First-principles data

silver monofluoride in No. 139
functional: rVV10
lowest optical phonon at the zone centre (negative if imaginary): 19.51 cm⁻¹

Sc3Ru2Al in P4/mmm
functional: DFT (PBEsol)
density of states within about 0.2 eV of the Fermi level: 0.503 states/eV per atom
shear modulus (Hill average): 60.31 GPa
Young's modulus (Hill average): 154.9 GPa
elastic constant C11: 222.4 GPa
elastic constant C12: 75.22 GPa
elastic constant C13: 84.51 GPa